We ran r2SCAN+rVV10 on Cs2S8Zn3Zr2 [P-1] and found that its formation energy is -1.43 eV atom⁻¹. We ran r2SCAN meta-GGA on AlB2-type BaGa2 [P6/mmm] and found that its formation energy is -0.58 eV atom⁻¹. We ran GGA-PBEsol on Al4Mg4MnRu3 [Immm] and found that its formation energy is -0.11 eV atom⁻¹. We ran r2SCAN meta-GGA on AsLaZn [P63/mmc] and found that its formation energy is -0.97 eV atom⁻¹.